SrAu2GeS4 [I222]; GW (G0W0 from r2SCAN); calculated band gap: 1.66 eV